Computed values

Q: What does DFT-PBE give for SnGeSi$_{4}$O$_{12}$ [C222, no. 21] (remark: doubtful: it includes the strain energy of another functional's geometry)?
A: The energy of mixing from GeSi2O6 and SnSi2O6 in the C222 structure is 3.303 meV/atom.